DFT results

1. In-Ga-Zn oxide (amorphous, 1:2:1 metal atomic ratio), O atom (neighbours Ga at 1.80 Å (which has 4 O), Ga at 1.97 Å (5 O), Zn at 2.03 Å (4 O), Zn at 2.49 Å (5 O); 2.17 Å from the defect) at an O vacancy (charge +2; the missing O was bonded to 2 Ga and 2 Zn; nearest metals Ga at 2.1 Å, Zn at 2.2 Å, Zn at 2.5 Å, Ga at 2.6 Å and Ga at 3.4 Å): HSE06 ΔSCF on r2SCAN geometries (remark: not checked against measurements; a learned potential made the glass; without the cell's charged background, about 0.2 eV higher per unit of positive charge) core-level O 1s binding-energy shift (relative to its element's mean in the defect-free film) 0.45 eV
2. In-Ga-Zn oxide (amorphous, 2:1:3 metal atomic ratio), Zn atom (bonded to 3 O; to 4 O without the defect; 2.60 Å from the defect) at interstitial H (charge +1; as a hydroxyl; nearest metals In at 2.5 Å, Zn at 2.6 Å, In at 2.6 Å, Zn at 2.7 Å and Zn at 2.8 Å): r2SCAN meta-GGA (remark: such values missed their lab check; a learned potential made the glass) quadrupole coupling C_Q of ⁶⁷Zn 48.5 MHz, field-gradient asymmetry η 0.13
3. Ga3AlP4 (P-43m), B on Al's site, an ordered alloy: HSE06 hybrid DFT only stable charge 0.00 e
4. In-Ga-Zn oxide (amorphous, 10:1:1 metal atomic ratio), O atom (bonded to 3 In; 2.72 Å from the defect) at an O vacancy holding one H (charge -1; as H on metal; the missing O was bonded to 4 In; nearest metals In at 1.7 Å, In at 1.9 Å, In at 2.6 Å, In at 2.6 Å and In at 4.0 Å): HSE06 on r2SCAN geometries (remark: such values missed their lab check; a learned potential made the glass; it may ionize in a larger cell; metals trap two of the electrons, and in HSE06 such forms are almost never as stable as charge +1) quadrupole coupling C_Q of ¹⁷O 4.61 MHz
5. β-Si$_3$N$_4$(0001) (NH$_2$: 6.0 nm⁻², NH: 6.0 nm⁻²), band of the rock of CH3 bonded to N (mixed with the antisymmetric N-C stretch of CH3 bonded to N; the 3rd highest in wavenumber of 3 such; 4 modes per cell) at the reacting site after the step N-H* + HfCp(NMe2)3 → N-Hf(C5H5)(NMe2)2* + HNMe2, supercell cross-section 1.5 nm²: DFT (PBEsol) (remark: such values missed their lab check in r2SCAN+rVV10; the product may have lower forms) harmonic wavenumber (intensity-weighted mean) 1034 cm-1
6. the reaction Al(C2H5)3* → Al(C2H5)2* + C2H5* on Al/Ni-terminated NiAl(110) precovered with 3.0 Me-amd per nm², 1.64 nm² cell, Me-amd: N,N'-dimethylacetamidinate: r2SCAN+rVV10//rev-vdW-DF2 (remark: the same calculation in rev-vdW-DF2 missed its lab check on clean surfaces' barriers; the barrier may be too high, as the path starts above the reactants' lowest state) activation barrier from the adsorbed reactant 1.34 eV, energy of the transition state relative to the gas-phase reactant 0.73 eV
7. amorphous ternary oxide containing indium and gallium in a mole ratio of 1 to 5, O atom (neighbours Ga at 1.85 Å (which has 4 O), Ga at 1.86 Å (4 O), In at 2.18 Å (6 O)), quenched, defect-free, sample ID 6: r2SCAN meta-GGA (remark: not checked against measurements; a learned potential made the glass) initial-state O 1s binding-energy shift (relative to its element's mean in the defect-free film) -0.31 eV
8. hexagonal WSe$_2$ (2H, P63/mmc) with 6.25% F occupancy of the Se site (2.0×10²¹ F atoms/cm³), 3D bulk layered phase, charge-neutral ordered dopants, undoped r2SCAN+rVV10 cell, dopant site with only a mirror plane (m), no spin-orbit: HSE06 on r2SCAN+rVV10 geometries (remark: not checked against measurements; another form is close in energy, and other methods may prefer it) share of the conduction band edge on F 1.9 %, spin splitting of the conduction band edge (minority minus majority) -0.008 eV
9. otherwise H-covered Si(001)-(2×1) with SB steps (nonrebonded), reaction BH2* + H* → BH* + H2(g) (elimination from an adsorbed fragment; the group's H leaves with the other site's H) at two neighbouring atoms of a step's edge (Si-BH2 and Si-H), periodic surface cell, 4.73 nm²: rev-vdW-DF2//r2SCAN+rVV10 (remark: not checked against measurements) reaction energy (to the separated products, at the best site found) 1.40 eV
10. F on O's site in amorphous In-Ga oxide (In:Ga = 1:1), at an O site originally bonded to Ga at 1.83 Å, In at 2.09 Å, In at 2.10 Å: HSE06 (relaxed in HSE06) (remark: a learned potential made the glass; not checked against measurements; one site in one model; includes a lasting rearrangement of the glass) reaction energy of filling the O vacancy (negative if favourable) (from ½F2, charge +2 when empty and +1 when filled, Fermi level at the conduction band minimum) -4.30 eV
11. amorphous ternary oxide containing indium and zinc in a mole ratio of 5 to 1, In atom (bonded to 6 O; to 5 O without the defect; 3.84 Å from the defect) at an O vacancy holding one H (charge -1; as H on metal; the missing O was bonded to 3 In; nearest metals In at 1.7 Å, In at 2.0 Å, In at 2.3 Å, In at 2.9 Å and Zn at 3.4 Å): r2SCAN meta-GGA (remark: such values missed their lab check, which had only other elements; a learned potential made the glass; the structure isn't a minimum in HSE06; it may ionize in a larger cell; metals trap two of the electrons, and in HSE06 such forms are almost never as stable as charge +1) quadrupole coupling C_Q of ¹¹⁵In -168 MHz, field-gradient asymmetry η 0.81
12. Si$_{0.5}$Ge$_{0.5}$(100)-(2×1):H surface with one H bonded to each dimer atom, recoil ejection of GeH from the surface, kick 50° from the outward normal at a random open azimuth to the group GeH as a whole, which has 2 Ge-Ge and 1 Ge-Si bonds to the surface and whose Ge lies 1.45 Å below the highest atom, 1.22 nm² cell at 0 K, one trajectory after a recoil of 9.039 eV: r2SCAN molecular dynamics gain in potential energy (at 18.22 fs) 1.87 eV, gain in potential energy (at 35.04 fs) 3.73 eV, gain in potential energy (at 57.9 fs) 4.51 eV, gain in potential energy (at 86.99 fs) 5.77 eV, gain in potential energy (at 119.75 fs) 5.93 eV, gain in potential energy (at 160.01 fs) 5.87 eV
13. the aqueous cleavage of the W-O bond of WO2(OH)-OWO2OH (a cluster model of WO3) by acid hydrolysis with H3O⁺, 4 further explicit waters, etchant at 1 mol/L, hydrolysis: r2SCAN-D4/SMD//B3LYP-D4 (remark: this method missed its lab check; the vibrations don't confirm a saddle; the metal has fewer neighbors than in many solids, so may react far more easily than its film; the metal may hold too few waters; ωB97M-V's barriers on metals are below measured ones; forms with a further bridge, which can be much lower, were left out) Gibbs energy barrier at 25 °C (largest rise from the reactants or any minimum reached first) 43.1 kJ/mol, log10 of the Eyring rate per bond in s⁻¹ (25 °C, 1 mol/L of etchant) 5.2
14. α-Al2O3 (R-3c), Y on Al's site next to Zn on Al's site, charge 0, spin 1/2, about C1 symmetry, nucleus: O with 4 Al at 1.86 to 2.00 Å, 2.48 Å from the atom with the most spin: PBEsol on HSE06 geometries (remark: the sign means little, as η is near 1) quadrupole coupling eQVzz/h of ¹⁷O 1.00 MHz
15. the reaction H2* → 2 H* on Al-terminated Al3Ti(110) precovered with 11.4 Cl per nm², 1.4 nm² cell: rev-vdW-DF2 (remark: this method missed its lab check on clean surfaces' barriers; the surface itself rearranges; an adsorbed state may be short-lived; the layer has a lower arrangement that the search missed; the barrier may be far too high, as the path may not begin at the reactant's lowest pose; may include a further rebuilding of the surface; a lower path may have been missed; DFT didn't follow the whole path) activation barrier from the adsorbed reactant 0.76 eV
16. β-ZrF4(-111), ligand transfer F* + Hhfac → hfac* + HF, which hands hfac to a top Zr atom (originally bonded to 6 F), 1.80 nm² cell: r2SCAN+rVV10 zero-point correction to the activation barrier (from the adsorbed state) -0.06 eV, zero-point correction to the transition-state energy (relative to the separated reactants) -0.04 eV, zero-point correction to the adsorption energy before reaction 0.02 eV, zero-point correction to the reaction energy (from the separated reactants to the separated products) -0.09 eV